According to HSE06-D3(BJ)//r2SCAN+rVV10, the reaction Al(OCH3)2* + CH3OH(g) → Al(OCH3)3* + H* (on O) at a top Al atom (originally bonded to 3 O) on clean α-Al2O3(0001) (1.37 nm² cell) (remark: not checked against measurements) has a ligand uptake energy (negative = exothermic) of -3.34 eV.